Simulation summary

With TASK, we obtain for iron on gallium's site with extra hydrogen near the interface of amorphous SiO2 on amorphous InGaZnO4, model 2 (at a depth of 4.1 Å in amorphous InGaZnO4 from interface 1) (remark: one site in one model; the glass itself may hold the carrier; an unsure charge correction; the same calculation in HSE06 missed its lab check) a +2/+1 trap level above the valence band edge of amorphous InGaZnO4 of 0.15 eV.
Calculations on oxygen vacancy with 2 incorporated hydrogen atoms near the interface of amorphous HfO2 on amorphous InGaZnO4 (at a depth of 2.4 Å in amorphous InGaZnO4 from interface 1) with DFT-HSE06 (remark: one site in one model; one charge is only metastable; the glass itself may hold the carrier; the passivant doesn't stay bonded at the defect; includes a wider rearrangement of the stack; this method missed its lab check) yield a +4/+2 trap level above the valence band edge of amorphous InGaZnO4 of 3.10 eV.
With HISS, we obtain for an O vacancy with added 2 F near the interface of amorphous Al2O3 on amorphous InGaZnO4 (0.7 Å into the amorphous InGaZnO4 from interface 2) (remark: one site in one model; a metastable level in HSE06; the same calculation in HSE06 missed its lab check) a +2/+1 trap level above the valence band edge of amorphous InGaZnO4 of 2.05 eV and a +1/0 trap level above the valence band edge of amorphous InGaZnO4 of 1.76 eV.